DFT results

HfSiO4 [I41/amd], F on O's site next to a vacancy of O, charge -1, atom: F with 2 Hf at 2.06 to 2.21 Å, 1 O at 2.38 Å and 1 Si at 2.59 Å, part of the defect by PBEsol ΔSCF on r2SCAN geometries (remark: such values missed their lab check, which had only other elements) → F 1s core-level shift with respect to F_O in the +1 charge state -3.42 eV
bilayer of BiTeI (Te-Bi-I from the bottom) on BiTeI (I-Bi-Te from the bottom) midway between AcB CaB and AcB AbC stacking, stacking sequence read from the bottom up, capital letters denote anions by rev-vdW-DF2 (remark: not checked against measurements; sensitive to the choice of valence shells) → energy relative to AcB CaB stacking 30.31 meV per unit cell, vdW gap d_vdW (atomic plane to atomic plane) 3.226 Å
iridium silicide (IrSi) [Pnma], dissolved Sn, element-rich limits at μ_i = μ_i(pure element) or where a vacancy formation energy reaches zero, other compounds neglected by RPBE on r2SCAN geometries (remark: not checked against measurements) → Ir-rich equilibrium activation enthalpy of interstitial diffusion, with its most stable site as the zero of energy 4.75 eV, Si-rich equilibrium activation enthalpy of interstitial diffusion, with its most stable site as the zero of energy 4.06 eV
clean 2×1-reconstructed Si(001) surface, band of the bend of H bonded to Si and Sn (the higher in wavenumber of 2 such; one mode per cell) at the reacting site after the step SnH4(g) → SnH3* + H* (at neighbouring atoms of two dimers in one row (bare Si and bare Ge)), 2.4 nm² supercell by DFT (PBEsol) (remark: not checked against measurements; the product may have lower forms) → I_IR per cell (E ⊥ surface) 0.1 km/mol
initially bare Mo(100), then modified (added F: 7.6 per nm²), recoil ejection of MoF from the surface, kick along the outward normal to the group MoF as a whole with ligands that it shared with its neighbours, which has 9 Mo-Mo, 1 Mo-F and 1 F-Mo bonds to the surface and whose Mo lies 1.52 Å below the highest atom, 0.79 nm² cell at 0 K by r2SCAN meta-GGA → average QTAIM charge of the F atoms directly bonded to it before the impulse -0.67 e, average QTAIM charge of the Mo atoms directly bonded to it before the impulse 0.21 e
N vacancy with added Cl near the Si2N2O/Si(001) interface, in the silicon, 0.2 Å away from interface 1 by HSE06 hybrid DFT (remark: one site in one model; shallow levels aren't counted) → energetically favored charge state with E_F at the VBM of silicon 2 e, charge state of lowest formation energy at the Si conduction band minimum 0.00 e
surface step CHCHC* → CHC* + CH* on aluminum/copper-terminated θ-CuAl2(101) by r2SCAN+rVV10//rev-vdW-DF2 (remark: not checked against measurements) → reaction energy with each species adsorbed separately 0.88 eV
MgCp2 adsorbed on amorphous Al2O3 with 7.2 F per nm², associative (non-dissociative) adsorption at 0.90 nm⁻² by RPBE-D3//r2SCAN+rVV10 (remark: not checked against measurements; partly dissociated, with a bond stretched by over 18%; one small patch, and a learned potential made the glass; the surface is metastable, as it has a lower form; a bond of the surface opens) → adsorption energy (negative if bound) -1.59 eV
nickel silicide (Ni3Si) [Pm-3m], vacancy-mediated migration of platinum, substituting for Ni, as a complex with a vacant Ni site by optB86b-vdW on r2SCAN geometries (remark: the same calculation in r2SCAN missed its lab check; an upper bound) → E_a for diffusion at constant c_v 0.95 eV
a shorted capacitor of polar (Pca21) Hf0.5Zr0.5O2 (001) between Ti-ended TiN(111) electrodes, 8 cation planes thick, ordered alloy, rock-salt TiN strained to fit the film, single domain, polarization counted from cubic fluorite, with Si in place of all the outermost cations at its top interface, polarized away from the top interface, planes counted from the interface that the polarization points away from by r2SCAN+rVV10 (remark: not checked against measurements; an interface reacted; the film became distorted at an interface) → average Bader charge of the cations in cation plane 7 2.54 e, average Bader charge of the cations in cation plane 8 1.98 e
a-InZnO (In:Zn = 1:1), O atom (bonded to 3 In and 1 Zn; 3.27 Å from the defect) at an O vacancy with one H 3.4 Å away (charge -1; as H on metal; the missing O was bonded to 3 In and 1 Zn; the metals nearest to the vacant site are Zn at 1.6 Å, In at 1.9 Å, In at 1.9 Å, In at 2.8 Å and In at 3.4 Å) by r2SCAN meta-GGA (remark: not checked against measurements; a learned potential made the glass; it may ionize in a larger cell; metals trap two of the electrons, and in HSE06 such forms are almost never as stable as charge +1; without the cell's charged background, about 0.2 eV higher per unit of positive charge; with the core hole its sign may differ) → initial-state contribution to the O 1s binding energy shift from the average over O atoms in the defect-free film 0.02 eV, initial-state chemical shift of the O 1s XPS binding energy from the same atom's defect-free value 0.00 eV
adsorbate-free (100) surface of Si0.5Ge0.5 with p(2×2)-ordered tilted dimers, I atom (bonded to Si) of intact adsorbed SiH2I2, surface coverage 0.82 nm⁻² by r2SCAN ΔSCF on r2SCAN+rVV10 geometries (remark: not checked against measurements; one random arrangement of the alloy; at best metastable, as a reacted form is lower; less sure, as electrons probably drifted into a level that the hole pulls down) → I 3d5/2 binding energy minus that of I bonded to Si in gaseous SiH2I2 -0.94 eV, I 3d5/2 BE shift due to final-state effects, referenced to I bound to Si in SiH2I2 vapor -1.69 eV
an extra Ag atom in amorphous HfO2, mean over cells' lowest sites by PBEsol on r2SCAN geometries (remark: not checked against measurements; a learned potential made the glass; charge or spin leaves the guest in some cells) → ε(2+/1+) − E_v 0.10 eV
fluorinated bixbyite Y2O3(111) at a bridging F coverage of 3.1 nm⁻², surface Y atom (bonded to 5 O, and to Cl of the adsorbate; 1.4 Å below the adsorbate-free surface's top heavy atom) beside reacted MoO2Cl2 (split into ClMoO2 (on O and Y) and Cl (on Y)), surface coverage 0.52 nm⁻² by r2SCAN+rVV10 (remark: other products may be lower) → d_min(Y–O) 2.23 Å, maximum Y–O bond length 2.34 Å, bond length between surface Y and adsorbate Cl 2.94 Å
the reaction MoCl5* + Si* → MoCl4* + SiCl* on Si-terminated Mo3Si(110) precovered with 8.9 Si per nm², 1.35 nm² cell by optB88-vdW//rev-vdW-DF2 (remark: the same calculation in rev-vdW-DF2 missed its lab check on clean surfaces' barriers) → change in transition-state energy from the clean surface, with both energies relative to the gas 1.09 eV
4H-SiC(0001) surface with each topmost Si atom terminated by one H atom, etch step (*C)3Si• + COF2(g) → (*C)3SiF + COF(g) (the dangling bond taking F from COF2), 0.98 nm² supercell by transition-state theory on r2SCAN+rVV10 (remark: this method missed its lab check on barriers; on the hexagonally stacked one of this polytype's two terraces; semilocal DFT tends to lower or remove radicals' barriers) → decadic logarithm of the barrier-crossing frequency per vacant site in s⁻¹ from the gas at 1 Torr and 25 °C -9.8, decadic logarithm of the barrier-crossing frequency per vacant site in s⁻¹ from the gas at 1 Torr and 250 °C -4.3, decadic logarithm of the barrier-crossing frequency per vacant site in s⁻¹ from the gas at 1 Torr and 600 °C -1.1, log10 of the elementary-step rate constant in s⁻¹ from the adsorbed state at T = 25 °C -1.7, log10 of the elementary-step rate constant in s⁻¹ from the adsorbed state at T = 250 °C 4.5
pseudomorphic Al0.25Ga0.75N on GaN(0001), N atom (bonded to 4 Ga at 1.91 to 1.97 Å; 2.4 Å from the defect's centre; 4.3 Å into the GaN from the interface at the Ga face (0001) of GaN) at interstitial H (charge -1; 2.9 Å into the GaN from the interface at the Ga face (0001) of GaN) in a stack by r2SCAN ΔSCF on HSE06 geometries (remark: atoms' shifts narrowly missed their lab check; one small model of the interface; the alloy is an ordered stand-in) → N 1s BE shift vs. the same atom without the defect -0.79 eV
amorphous In-Ga-Zn-O (In:Ga:Zn = 1:4:1), Ga atom (bonded to 4 O at 1.82 to 1.88 Å) (the higher in coupling of 2 such), melt-quench model no. 8, without defects by r2SCAN meta-GGA (remark: such values missed their lab check; a learned potential made the glass) → ⁷¹Ga quadrupolar coupling constant C_Q 12.7 MHz, quadrupolar asymmetry 0.41
bixbyite In2O3 [Ia-3], Mg on In's site next to Zn on In's site, charge -1, spin 1/2, on the In site with 6 O at a mean 2.18 Å and the In site with 6 O at a mean 2.19 Å, about C1 symmetry, nucleus: Zn with 5 O at 2.01 to 2.24 Å, part of the defect, 2.67 Å from the atom with the most spin by r2SCAN on HSE06 geometries (remark: this charge is never the stable one; the isotropic part lacks core polarization) → a_iso(⁶⁷Zn) -18.3 MHz, ⁶⁷Zn anisotropic hyperfine constant b (A∥ = a + 2b) 1.80 MHz
yttrium aluminum nitride (YAl3N4) [Cm], boron in an interstitial position (B_{i}), ordered alloy, at the chemical-potential limit that minimizes the defect formation energy, μ_B = -0.43 eV referenced to the element by r2SCAN with HSE06 band edges (remark: a lower state may be missing; the host itself is unstable; the chemical potentials are unsure; not checked against measurements) → defect formation energy at the valence band maximum (q = +2) -2.77 eV
cyclo[C(CH2)CHCHCHCH]* + O* → cyclo[C(CH)CHCHCHCH]* + OH* on Ir(100) by r2SCAN+rVV10//rev-vdW-DF2 (remark: not checked against measurements) → reaction energy with each species adsorbed separately 0.02 eV
amorphous In-Ga-Zn-O (In:Ga:Zn = 1:2:1), O atom (bonded to 1 In and 2 Ga; 3.99 Å from the defect) at interstitial H (charge -1; as a hydroxyl; nearest metals Zn at 2.5 Å, Ga at 2.5 Å, Ga at 2.6 Å, Zn at 2.9 Å and Ga at 3.1 Å) by r2SCAN meta-GGA (remark: not checked against measurements; a learned potential made the glass; it may ionize in a larger cell; metals trap two of the electrons, and in HSE06 such forms are almost never as stable as charge +1; includes a lasting rearrangement of the glass; without the cell's charged background, about 0.2 eV higher per unit of positive charge; with the core hole its sign may differ) → initial-state contribution to the O 1s binding energy shift from the average over O atoms in the defect-free film -0.13 eV, initial-state chemical shift of the O 1s XPS binding energy from the same atom's defect-free value -0.41 eV
MoCl5 adsorbed at the fluorinated (10-10) face of wurtzite ZnO, 11.9 F per square nanometre, associative (non-dissociative) adsorption at 0.75 nm⁻² by r2SCAN+rVV10 (remark: not checked against measurements; partly dissociated, with a bond stretched by over 18%; the surface is metastable, as it has a lower form; at best metastable, as a reacted form is lower in r2SCAN+rVV10; a bond of the surface opens) → adsorption energy (negative if bound) -2.27 eV
gas-phase dissociation Y(vinyl)3⁺ (rearranged) → Y(vinyl)2⁺ + C2H3 by ωB97M-V//ωB97X-D3(BJ) (remark: not checked against measurements) → 0 K dissociation energy 3.66 eV